Relaxed structures from a DFT study of Ru(cymene)(tmm) adsorbed on Ru(0001) precovered with 1.9 tmm per nm²

They can include metastable forms and reference structures, such as a clean host or a free molecule. Learned potentials proposed many of the starting structures, and made any amorphous part.

A slab (C26H38Ru101), relaxed in rev-vdW-DF2 with the first 50 atoms held:
165
Lattice="13.5531 0 0 -6.7765 11.7373 0 0 0 27.5" pbc="T T F"
Ru 0 1.565 6
Ru 2.711 1.565 6
Ru 5.421 1.565 6
Ru 8.132 1.565 6
Ru 10.842 1.565 6
Ru -1.355 3.912 6
Ru 1.355 3.912 6
Ru 4.066 3.912 6
Ru 6.777 3.912 6
Ru 9.487 3.912 6
Ru -2.711 6.26 6
Ru 0 6.26 6
Ru 2.711 6.26 6
Ru 5.421 6.26 6
Ru 8.132 6.26 6
Ru -4.066 8.607 6
Ru -1.355 8.607 6
Ru 1.355 8.607 6
Ru 4.066 8.607 6
Ru 6.776 8.607 6
Ru -5.421 10.955 6
Ru -2.711 10.955 6
Ru 0 10.955 6
Ru 2.711 10.955 6
Ru 5.421 10.955 6
Ru 1.355 0.782 8.138
Ru 4.066 0.782 8.138
Ru 6.777 0.782 8.138
Ru 9.487 0.782 8.138
Ru 12.198 0.782 8.138
Ru 0 3.13 8.138
Ru 2.711 3.13 8.138
Ru 5.421 3.13 8.138
Ru 8.132 3.13 8.138
Ru 10.843 3.13 8.138
Ru -1.355 5.477 8.138
Ru 1.355 5.477 8.138
Ru 4.066 5.477 8.138
Ru 6.777 5.477 8.138
Ru 9.487 5.477 8.138
Ru -2.711 7.825 8.138
Ru 0 7.825 8.138
Ru 2.711 7.825 8.138
Ru 5.421 7.825 8.138
Ru 8.132 7.825 8.138
Ru -4.066 10.172 8.138
Ru -1.355 10.172 8.138
Ru 1.355 10.172 8.138
Ru 4.066 10.172 8.138
Ru 6.777 10.172 8.138
Ru -0.001 1.567 10.277
Ru 2.714 1.565 10.273
Ru 5.419 1.567 10.275
Ru 8.132 1.569 10.259
Ru 10.836 1.571 10.266
Ru -1.355 3.91 10.275
Ru 1.36 3.916 10.282
Ru 4.061 3.91 10.276
Ru 6.778 3.907 10.283
Ru 9.486 3.903 10.266
Ru -2.713 6.26 10.271
Ru 0.007 6.263 10.266
Ru 2.706 6.259 10.259
Ru 5.421 6.26 10.278
Ru 8.129 6.259 10.273
Ru -4.075 8.613 10.264
Ru -1.354 8.609 10.272
Ru 1.352 8.601 10.267
Ru 4.064 8.604 10.282
Ru 6.783 8.609 10.265
Ru -5.42 10.953 10.26
Ru -2.717 10.956 10.281
Ru -0.003 10.954 10.277
Ru 2.708 10.958 10.284
Ru 5.424 10.954 10.283
Ru 1.353 0.817 12.323
Ru 4.086 0.799 12.336
Ru 6.746 0.762 12.323
Ru 12.221 0.783 12.319
Ru 0.02 3.108 12.323
Ru 2.724 3.101 12.338
Ru 5.393 3.137 12.338
Ru -1.384 5.489 12.316
Ru 4.099 5.458 12.324
Ru 6.743 5.474 12.325
Ru 9.51 5.489 12.316
Ru -2.704 7.798 12.312
Ru 5.417 7.798 12.322
Ru -1.343 10.199 12.323
Ru 1.338 10.191 12.321
Ru 4.066 10.171 12.315
Ru 9.485 0.762 12.378
Ru 8.117 3.136 12.378
Ru 10.877 3.14 12.384
Ru 1.354 5.458 12.378
Ru -0.028 7.845 12.385
Ru 2.729 7.83 12.377
Ru 8.137 7.786 12.378
Ru -4.051 10.183 12.372
Ru 6.762 10.177 12.378
C 9.507 0.885 14.541
C 9.534 2.337 14.524
C 10.804 3.039 14.548
C 8.289 3.087 14.535
C 1.287 5.615 14.535
C 1.332 7.067 14.526
C 2.605 7.766 14.538
C 8.153 7.89 14.54
C 8.141 9.34 14.518
C 6.871 10.047 14.538
C -4.153 10.067 14.526
C 0.094 7.824 14.55
H 8.585 0.441 14.938
H 10.413 0.408 14.938
H 11.654 2.462 14.936
H 4.634 2.988 14.899
H 8.376 4.113 14.917
H 2.17 5.113 14.948
H 0.348 5.188 14.913
H 3.455 7.188 14.921
H 7.246 7.419 14.932
H 9.071 7.433 14.93
H 0.178 8.849 14.933
H 2.572 8.786 14.943
H -3.296 9.488 14.898
H 6.026 9.46 14.922
H -4.179 11.083 14.94
H 7.425 2.555 14.952
H 10.767 4.058 14.952
H -0.774 7.29 14.954
H 6.896 11.06 14.954
H 1.321 1.161 15.07
H 4.971 0.542 15.223
H 1.074 2.94 15.465
H 4.192 5.111 15.722
C 1.329 1.944 15.837
C 4.721 2.595 15.922
C 4.905 1.194 16.1
H 6.628 5.132 16.101
H 5.919 6.68 16.639
C 4.547 4.988 16.764
C 5.956 5.598 16.838
H -2.102 10.341 16.753
C 4.621 3.497 17.013
H -5.237 11.229 16.956
C 1.031 1.606 17.204
Ru 3.059 1.871 17.189
C 4.909 0.644 17.41
H 3.527 6.792 17.411
C 1.546 0.34 17.643
H 2.573 5.302 17.643
C -1.72 10.901 17.617
C 3.584 5.73 17.693
H -0.656 10.64 17.748
H 0.977 3.698 17.812
H 6.393 5.452 17.839
C 1.242 2.686 18.127
C 4.629 2.923 18.325
C 4.811 1.531 18.529
H -2.262 10.569 18.514
H 1.476 0.09 18.704
H 3.922 5.689 18.741
H 1.163 2.488 19.198
H 4.474 3.563 19.194
H 4.795 1.124 19.541

A slab (C26H38Ru101), relaxed in rev-vdW-DF2 with the first 50 atoms held:
165
Lattice="13.5531 0 0 -6.7765 11.7373 0 0 0 27.5" pbc="T T F"
Ru 0 1.565 6
Ru 2.711 1.565 6
Ru 5.421 1.565 6
Ru 8.132 1.565 6
Ru 10.842 1.565 6
Ru -1.355 3.912 6
Ru 1.355 3.912 6
Ru 4.066 3.912 6
Ru 6.777 3.912 6
Ru 9.487 3.912 6
Ru -2.711 6.26 6
Ru 0 6.26 6
Ru 2.711 6.26 6
Ru 5.421 6.26 6
Ru 8.132 6.26 6
Ru -4.066 8.607 6
Ru -1.355 8.607 6
Ru 1.355 8.607 6
Ru 4.066 8.607 6
Ru 6.776 8.607 6
Ru -5.421 10.955 6
Ru -2.711 10.955 6
Ru 0 10.955 6
Ru 2.711 10.955 6
Ru 5.421 10.955 6
Ru 1.355 0.782 8.138
Ru 4.066 0.782 8.138
Ru 6.777 0.782 8.138
Ru 9.487 0.782 8.138
Ru 12.198 0.782 8.138
Ru 0 3.13 8.138
Ru 2.711 3.13 8.138
Ru 5.421 3.13 8.138
Ru 8.132 3.13 8.138
Ru 10.843 3.13 8.138
Ru -1.355 5.477 8.138
Ru 1.355 5.477 8.138
Ru 4.066 5.477 8.138
Ru 6.777 5.477 8.138
Ru 9.487 5.477 8.138
Ru -2.711 7.825 8.138
Ru 0 7.825 8.138
Ru 2.711 7.825 8.138
Ru 5.421 7.825 8.138
Ru 8.132 7.825 8.138
Ru -4.066 10.172 8.138
Ru -1.355 10.172 8.138
Ru 1.355 10.172 8.138
Ru 4.066 10.172 8.138
Ru 6.777 10.172 8.138
Ru -0.002 1.567 10.277
Ru 2.714 1.565 10.273
Ru 5.419 1.567 10.275
Ru 8.132 1.57 10.259
Ru 10.836 1.571 10.267
Ru -1.354 3.91 10.275
Ru 1.36 3.916 10.282
Ru 4.061 3.91 10.276
Ru 6.778 3.908 10.283
Ru 9.486 3.903 10.266
Ru -2.713 6.26 10.271
Ru 0.007 6.263 10.266
Ru 2.706 6.259 10.259
Ru 5.421 6.26 10.278
Ru 8.129 6.259 10.273
Ru -4.075 8.613 10.264
Ru -1.354 8.609 10.272
Ru 1.352 8.601 10.267
Ru 4.064 8.604 10.282
Ru 6.783 8.609 10.265
Ru -5.42 10.954 10.26
Ru -2.717 10.957 10.281
Ru -0.003 10.955 10.277
Ru 2.708 10.958 10.283
Ru 5.424 10.954 10.283
Ru 1.353 0.817 12.322
Ru 4.087 0.8 12.336
Ru 6.746 0.763 12.323
Ru 12.221 0.784 12.319
Ru 0.019 3.109 12.323
Ru 2.725 3.102 12.338
Ru 5.394 3.138 12.338
Ru -1.384 5.49 12.316
Ru 4.099 5.46 12.324
Ru 6.743 5.475 12.325
Ru 9.511 5.49 12.316
Ru -2.704 7.799 12.312
Ru 5.417 7.799 12.322
Ru -1.343 10.2 12.323
Ru 1.338 10.191 12.321
Ru 4.067 10.172 12.314
Ru 9.485 0.762 12.378
Ru 8.117 3.137 12.378
Ru 10.877 3.141 12.384
Ru 1.355 5.459 12.378
Ru -0.029 7.846 12.384
Ru 2.729 7.832 12.376
Ru 8.137 7.787 12.378
Ru -4.05 10.184 12.373
Ru 6.762 10.178 12.379
C 9.506 0.889 14.541
C 9.536 2.341 14.524
C 10.807 3.04 14.548
C 8.292 3.093 14.535
C 1.295 5.623 14.535
C 1.331 7.075 14.525
C 0.09 7.825 14.55
C 2.601 7.782 14.537
C 8.154 7.893 14.539
C 8.144 9.343 14.519
C -4.149 10.068 14.528
C 6.875 10.051 14.539
H 8.583 0.447 14.938
H 10.411 0.41 14.939
H 11.656 2.463 14.936
H 4.656 3.087 14.888
H 8.381 4.119 14.916
H 2.182 5.126 14.947
H 0.36 5.191 14.917
H 3.453 7.211 14.924
H 7.246 7.423 14.93
H 9.071 7.435 14.93
H 2.56 8.804 14.937
H 0.167 8.85 14.933
H -3.293 9.487 14.898
H 6.03 9.465 14.924
H -4.173 11.083 14.943
H 1.352 1.158 15.04
H 7.427 2.563 14.953
H 10.771 4.06 14.952
H -0.776 7.285 14.953
H 6.902 11.065 14.955
H 4.987 0.635 15.192
H 1.094 2.949 15.37
H 4.223 5.202 15.727
C 1.348 1.967 15.779
C 4.734 2.683 15.907
C 4.915 1.279 16.075
H 6.654 5.2 16.137
H 5.952 6.749 16.684
H -2.056 10.421 16.686
C 4.564 5.067 16.772
C 5.977 5.663 16.87
C 4.626 3.573 17.006
H -5.222 11.292 16.98
C 1.034 1.673 17.152
Ru 3.061 1.946 17.155
C 4.912 0.717 17.377
H 3.549 6.872 17.422
C 1.549 0.425 17.639
H 2.582 5.387 17.629
C -1.715 10.973 17.572
H 0.964 3.784 17.686
C 3.595 5.807 17.696
H -0.656 10.717 17.745
H 6.4 5.502 17.875
C 1.228 2.785 18.04
C 4.623 2.987 18.313
H -2.291 10.625 18.441
C 4.8 1.594 18.505
H 1.465 0.208 18.706
H 3.92 5.754 18.747
H 1.133 2.624 19.116
H 4.463 3.619 19.187
H 4.776 1.177 19.512

A slab (C26H38Ru101), relaxed in rev-vdW-DF2 with the first 50 atoms held:
165
Lattice="13.5531 0 0 -6.7765 11.7373 0 0 0 27.5" pbc="T T F"
Ru 0 1.565 6
Ru 2.711 1.565 6
Ru 5.421 1.565 6
Ru 8.132 1.565 6
Ru 10.842 1.565 6
Ru -1.355 3.912 6
Ru 1.355 3.912 6
Ru 4.066 3.912 6
Ru 6.777 3.912 6
Ru 9.487 3.912 6
Ru -2.711 6.26 6
Ru 0 6.26 6
Ru 2.711 6.26 6
Ru 5.421 6.26 6
Ru 8.132 6.26 6
Ru -4.066 8.607 6
Ru -1.355 8.607 6
Ru 1.355 8.607 6
Ru 4.066 8.607 6
Ru 6.776 8.607 6
Ru -5.421 10.955 6
Ru -2.711 10.955 6
Ru 0 10.955 6
Ru 2.711 10.955 6
Ru 5.421 10.955 6
Ru 1.355 0.782 8.138
Ru 4.066 0.782 8.138
Ru 6.777 0.782 8.138
Ru 9.487 0.782 8.138
Ru 12.198 0.782 8.138
Ru 0 3.13 8.138
Ru 2.711 3.13 8.138
Ru 5.421 3.13 8.138
Ru 8.132 3.13 8.138
Ru 10.843 3.13 8.138
Ru -1.355 5.477 8.138
Ru 1.355 5.477 8.138
Ru 4.066 5.477 8.138
Ru 6.777 5.477 8.138
Ru 9.487 5.477 8.138
Ru -2.711 7.825 8.138
Ru 0 7.825 8.138
Ru 2.711 7.825 8.138
Ru 5.421 7.825 8.138
Ru 8.132 7.825 8.138
Ru -4.066 10.172 8.138
Ru -1.355 10.172 8.138
Ru 1.355 10.172 8.138
Ru 4.066 10.172 8.138
Ru 6.777 10.172 8.138
Ru 0.002 1.564 10.251
Ru 2.71 1.566 10.26
Ru 5.419 1.564 10.26
Ru 8.136 1.573 10.29
Ru 10.833 1.57 10.275
Ru -1.371 3.92 10.281
Ru 1.36 3.913 10.278
Ru 4.064 3.914 10.27
Ru 6.789 3.914 10.295
Ru 9.482 3.918 10.271
Ru -2.714 6.254 10.272
Ru -0.003 6.258 10.285
Ru 2.711 6.258 10.257
Ru 5.424 6.263 10.29
Ru 8.139 6.254 10.291
Ru -4.069 8.609 10.271
Ru -1.352 8.609 10.26
Ru 1.349 8.613 10.266
Ru 4.071 8.613 10.258
Ru 6.773 8.608 10.26
Ru 5.424 10.947 10.261
Ru -5.425 10.96 10.28
Ru -2.705 10.959 10.281
Ru -0.007 10.953 10.258
Ru 2.707 10.953 10.298
Ru 6.78 0.798 12.315
Ru 9.472 0.772 12.329
Ru 12.23 0.779 12.292
Ru 5.449 3.136 12.312
Ru 0.002 3.151 12.296
Ru -1.318 5.462 12.323
Ru 1.359 5.48 12.321
Ru 4.068 5.467 12.323
Ru 6.747 5.493 12.332
Ru -2.758 7.843 12.31
Ru 2.703 7.793 12.305
Ru 8.156 7.825 12.321
Ru -4.063 10.14 12.312
Ru 1.359 0.789 12.375
Ru 4.099 0.817 12.365
Ru 8.109 3.126 12.402
Ru 10.856 3.108 12.38
Ru 2.709 3.167 12.376
Ru 9.496 5.507 12.409
Ru -0.036 7.78 12.368
Ru 5.375 7.812 12.37
Ru 1.356 10.147 12.373
Ru 6.808 10.148 12.374
Ru -1.368 10.167 12.377
Ru 4.072 10.221 12.373
C 1.673 0.878 14.514
C 4.121 1.171 14.502
C 2.81 1.787 14.507
H 6.746 5.707 14.47
C -0.259 7.724 14.528
C 4.987 8.015 14.489
C -0.081 9.155 14.503
C 5.367 9.414 14.49
C 1.254 9.722 14.493
C 6.756 9.821 14.512
C -1.209 10.057 14.529
C 4.352 10.447 14.51
H 12.331 1.448 14.602
C 9.701 2.428 14.597
H -0.43 3.048 14.61
C 10.976 3.137 14.628
C 2.648 3.216 14.556
H 9.71 1.339 14.742
C 8.417 3.119 14.745
C 10.892 4.584 14.673
H 4.948 1.811 14.834
H -1.728 5.142 14.817
C 9.632 5.295 14.776
H 3.941 7.819 14.771
H 2.02 9.002 14.806
H 7.472 9.049 14.818
H 4.74 11.427 14.814
H 1.682 3.587 14.915
H 3.494 3.79 14.942
H -1.25 7.388 14.862
H -0.95 11.05 14.91
H -4.827 11.612 14.861
H 4.135 0.193 14.988
H 0.785 1.252 15.028
C -1.286 2.468 15.021
H 7.562 2.509 15.034
H 0.564 7.139 14.955
H 5.674 7.338 14.991
H -2.138 9.656 14.957
H 3.43 10.2 15.035
H 1.351 10.69 15.006
H 6.933 10.777 15.012
C 8.419 4.54 15.06
H 9.681 6.343 15.065
H 5.753 3.645 15.266
C 7.162 5.287 15.438
H 7.965 7.3 15.797
C 6.067 4.396 16.007
H -1.142 2.398 16.112
H 5.182 5.002 16.252
C 7.464 6.488 16.344
Ru 9.798 3.702 16.507
H 6.536 6.898 16.766
H 6.399 3.88 16.921
H 8.113 6.184 17.173
H 10.966 1.505 17.759
C 10.039 2.068 17.902
H 9.142 1.462 18.048
H -1.355 3.688 17.956
C -2.329 4.17 18.076
C 8.844 4.086 18.446
H -2.294 5.226 18.354
C 10.096 3.379 18.491
H 7.922 3.528 18.62
H 8.827 5.125 18.781

A slab (C26H38Ru101), relaxed in rev-vdW-DF2 with the first 50 atoms held:
165
Lattice="13.5531 0 0 -6.7765 11.7373 0 0 0 27.5" pbc="T T F"
Ru 0 1.565 6
Ru 2.711 1.565 6
Ru 5.421 1.565 6
Ru 8.132 1.565 6
Ru 10.842 1.565 6
Ru -1.355 3.912 6
Ru 1.355 3.912 6
Ru 4.066 3.912 6
Ru 6.777 3.912 6
Ru 9.487 3.912 6
Ru -2.711 6.26 6
Ru 0 6.26 6
Ru 2.711 6.26 6
Ru 5.421 6.26 6
Ru 8.132 6.26 6
Ru -4.066 8.607 6
Ru -1.355 8.607 6
Ru 1.355 8.607 6
Ru 4.066 8.607 6
Ru 6.776 8.607 6
Ru -5.421 10.955 6
Ru -2.711 10.955 6
Ru 0 10.955 6
Ru 2.711 10.955 6
Ru 5.421 10.955 6
Ru 1.355 0.782 8.138
Ru 4.066 0.782 8.138
Ru 6.777 0.782 8.138
Ru 9.487 0.782 8.138
Ru 12.198 0.782 8.138
Ru 0 3.13 8.138
Ru 2.711 3.13 8.138
Ru 5.421 3.13 8.138
Ru 8.132 3.13 8.138
Ru 10.843 3.13 8.138
Ru -1.355 5.477 8.138
Ru 1.355 5.477 8.138
Ru 4.066 5.477 8.138
Ru 6.777 5.477 8.138
Ru 9.487 5.477 8.138
Ru -2.711 7.825 8.138
Ru 0 7.825 8.138
Ru 2.711 7.825 8.138
Ru 5.421 7.825 8.138
Ru 8.132 7.825 8.138
Ru -4.066 10.172 8.138
Ru -1.355 10.172 8.138
Ru 1.355 10.172 8.138
Ru 4.066 10.172 8.138
Ru 6.777 10.172 8.138
Ru 0.001 1.565 10.269
Ru 2.709 1.565 10.265
Ru 5.417 1.568 10.278
Ru 8.132 1.567 10.257
Ru 10.839 1.571 10.268
Ru -1.356 3.91 10.281
Ru 1.36 3.908 10.281
Ru 4.064 3.908 10.281
Ru 6.776 3.908 10.284
Ru 9.487 3.903 10.264
Ru -2.712 6.259 10.265
Ru 0.002 6.263 10.272
Ru 2.709 6.258 10.265
Ru 5.419 6.26 10.273
Ru 8.127 6.259 10.274
Ru -4.075 8.61 10.266
Ru -1.354 8.606 10.266
Ru 1.354 8.607 10.263
Ru 4.063 8.605 10.274
Ru 6.782 8.609 10.267
Ru -5.421 10.951 10.261
Ru -2.718 10.956 10.281
Ru 0.004 10.953 10.276
Ru 2.701 10.959 10.287
Ru 5.424 10.953 10.286
Ru 1.35 0.82 12.325
Ru 4.083 0.795 12.329
Ru 6.74 0.779 12.322
Ru 12.22 0.78 12.319
Ru 0.028 3.131 12.333
Ru 2.71 3.122 12.345
Ru 5.397 3.128 12.339
Ru 1.361 5.423 12.321
Ru -1.351 5.48 12.323
Ru 4.075 5.456 12.331
Ru 6.737 5.48 12.324
Ru 9.512 5.494 12.312
Ru -2.7 7.799 12.313
Ru 5.409 7.799 12.322
Ru -1.364 10.199 12.315
Ru 4.08 10.175 12.315
Ru 9.484 0.788 12.379
Ru 10.877 3.148 12.378
Ru 8.119 3.156 12.373
Ru -0.024 7.806 12.379
Ru 2.722 7.788 12.377
Ru 8.136 7.789 12.379
Ru -4.05 10.182 12.37
Ru 1.35 10.163 12.385
Ru 6.763 10.176 12.381
C 9.462 1.049 14.528
C 9.543 2.499 14.518
C 10.833 3.152 14.545
C 8.315 3.273 14.527
C 2.54 7.708 14.536
C 8.187 7.904 14.54
C 1.294 8.454 14.527
C -5.395 9.354 14.519
C 1.346 9.905 14.539
C 6.882 10.049 14.541
C -4.145 10.096 14.525
C 0.021 7.768 14.552
H 4.448 2.936 14.831
H 8.514 0.665 14.918
H 11.663 2.551 14.937
H 10.838 4.182 14.922
H 8.423 4.311 14.872
H 0.042 6.735 14.92
H 2.459 6.672 14.885
H 7.293 7.423 14.95
H 9.117 7.461 14.919
H -3.285 9.533 14.913
H 6.044 9.454 14.929
H 2.281 10.309 14.941
H -4.185 11.117 14.924
H 10.337 0.54 14.956
H 7.445 2.773 14.971
H 3.395 8.235 14.977
H -0.818 8.348 14.952
H 0.458 10.4 14.956
H 6.899 11.063 14.956
H 4.972 0.532 15.192
H 1.255 1.206 15.193
H 6.107 5.212 15.423
H 1.003 2.945 15.74
H 3.669 4.989 15.703
C 4.635 2.582 15.855
C 1.294 1.927 16.017
H 5.424 6.74 16.033
C 4.925 1.205 16.055
C 5.612 5.684 16.287
C 4.291 4.974 16.62
H -1.953 10.365 16.812
C 4.546 3.513 16.926
H -5.143 11.139 16.951
H 6.303 5.653 17.146
Ru 3.111 1.81 17.244
C 5.039 0.695 17.379
C 1.097 1.482 17.371
H 3.285 6.736 17.386
H -0.417 10.753 17.626
C -1.499 10.968 17.611
C 1.67 0.204 17.689
C 3.539 5.72 17.722
H 2.609 5.201 17.994
H 1.04 3.525 18.127
C 4.683 2.982 18.245
C 1.345 2.501 18.353
C 4.969 1.608 18.476
H 4.154 5.822 18.631
H -1.923 10.643 18.571
H -5.103 11.622 18.733
H 4.54 3.636 19.106
H 1.34 2.23 19.411
H 5.048 1.234 19.497

A slab (C26H38Ru101), relaxed in rev-vdW-DF2 with the first 50 atoms held:
165
Lattice="13.5531 0 0 -6.7765 11.7373 0 0 0 27.5" pbc="T T F"
Ru 0 1.565 6
Ru 2.711 1.565 6
Ru 5.421 1.565 6
Ru 8.132 1.565 6
Ru 10.842 1.565 6
Ru -1.355 3.912 6
Ru 1.355 3.912 6
Ru 4.066 3.912 6
Ru 6.777 3.912 6
Ru 9.487 3.912 6
Ru -2.711 6.26 6
Ru 0 6.26 6
Ru 2.711 6.26 6
Ru 5.421 6.26 6
Ru 8.132 6.26 6
Ru -4.066 8.607 6
Ru -1.355 8.607 6
Ru 1.355 8.607 6
Ru 4.066 8.607 6
Ru 6.776 8.607 6
Ru -5.421 10.955 6
Ru -2.711 10.955 6
Ru 0 10.955 6
Ru 2.711 10.955 6
Ru 5.421 10.955 6
Ru 1.355 0.782 8.138
Ru 4.066 0.782 8.138
Ru 6.777 0.782 8.138
Ru 9.487 0.782 8.138
Ru 12.198 0.782 8.138
Ru 0 3.13 8.138
Ru 2.711 3.13 8.138
Ru 5.421 3.13 8.138
Ru 8.132 3.13 8.138
Ru 10.843 3.13 8.138
Ru -1.355 5.477 8.138
Ru 1.355 5.477 8.138
Ru 4.066 5.477 8.138
Ru 6.777 5.477 8.138
Ru 9.487 5.477 8.138
Ru -2.711 7.825 8.138
Ru 0 7.825 8.138
Ru 2.711 7.825 8.138
Ru 5.421 7.825 8.138
Ru 8.132 7.825 8.138
Ru -4.066 10.172 8.138
Ru -1.355 10.172 8.138
Ru 1.355 10.172 8.138
Ru 4.066 10.172 8.138
Ru 6.777 10.172 8.138
Ru -0.001 1.568 10.278
Ru 2.714 1.565 10.277
Ru 5.418 1.569 10.277
Ru 8.132 1.569 10.259
Ru 10.836 1.572 10.266
Ru -1.356 3.911 10.274
Ru 1.36 3.916 10.282
Ru 4.063 3.909 10.276
Ru 6.777 3.907 10.283
Ru 9.487 3.904 10.266
Ru -2.713 6.261 10.271
Ru 0.006 6.264 10.266
Ru 2.705 6.258 10.257
Ru 5.421 6.26 10.279
Ru 8.129 6.26 10.273
Ru -4.074 8.613 10.265
Ru -1.354 8.609 10.272
Ru 1.351 8.602 10.265
Ru 4.065 8.605 10.281
Ru 6.783 8.607 10.264
Ru -5.419 10.953 10.257
Ru -2.717 10.957 10.282
Ru -0.003 10.954 10.278
Ru 2.708 10.959 10.283
Ru 5.422 10.955 10.281
Ru 1.353 0.82 12.323
Ru 4.089 0.803 12.341
Ru 6.745 0.763 12.323
Ru 12.222 0.788 12.319
Ru 0.02 3.105 12.326
Ru 2.722 3.098 12.342
Ru 5.389 3.138 12.34
Ru -1.384 5.487 12.315
Ru 4.099 5.459 12.322
Ru 6.745 5.475 12.325
Ru 9.51 5.493 12.316
Ru -2.705 7.798 12.313
Ru 5.416 7.802 12.322
Ru -1.343 10.198 12.324
Ru 1.335 10.19 12.321
Ru 4.068 10.172 12.314
Ru 9.484 0.762 12.377
Ru 8.113 3.137 12.376
Ru 10.872 3.143 12.386
Ru 1.359 5.457 12.374
Ru -0.03 7.839 12.384
Ru 2.726 7.832 12.367
Ru 8.133 7.792 12.383
Ru -4.05 10.185 12.374
Ru 6.763 10.183 12.367
C 9.5 0.889 14.541
C 9.503 2.341 14.526
C 8.248 3.074 14.535
C 10.762 3.063 14.549
C 1.362 5.6 14.533
C 1.343 7.053 14.517
C 0.079 7.764 14.548
C 2.589 7.8 14.518
C 8.118 7.927 14.546
C 8.134 9.377 14.515
C -4.158 10.097 14.535
C 6.878 10.106 14.518
H 8.586 0.427 14.936
H 10.413 0.423 14.933
H 7.385 2.523 14.929
H 11.618 2.502 14.942
H 8.309 4.097 14.927
H 10.708 4.084 14.947
H 0.459 5.125 14.937
H 2.284 5.144 14.914
H -0.771 7.192 14.941
H 3.459 7.267 14.918
H 7.194 7.485 14.935
H 0.124 8.785 14.947
H 2.517 8.826 14.905
H -3.303 9.531 14.925
H 6.021 9.554 14.923
H -4.204 11.119 14.931
H 6.94 11.13 14.906
H 9.022 7.454 14.951
H 5.067 5.757 15.611
H 6.698 5.759 16.321
H 12.587 0.598 16.525
C 5.654 5.46 16.498
H 5.622 4.361 16.563
H 3.003 5.753 17.239
H 3.257 10.466 17.155
C 4.15 9.863 17.328
H 3.05 7.992 17.367
C 4.038 8.443 17.45
C 12.29 0.26 17.534
C 5.397 10.5 17.573
C 5.168 7.615 17.697
H 11.334 0.74 17.782
C 5.095 6.102 17.78
C 6.551 9.691 17.819
C 6.415 8.283 17.92
H 7.515 10.164 18.012
C 3.691 5.573 18.08
H 13.051 0.615 18.242
H 3.725 4.486 18.243
H 7.287 7.686 18.2
H 5.754 5.803 18.616
H 3.269 6.046 18.979
Ru 4.956 9.18 19.303
H 2.493 9.541 20.642
C 3.327 8.843 20.736
H 4.123 11.399 20.843
H 3.053 7.795 20.873
C 4.915 10.653 20.932
C 5.643 8.368 21.219
H 5.897 11.036 21.219
C 4.562 9.311 21.302
H 5.426 7.307 21.361
H 6.645 8.689 21.513
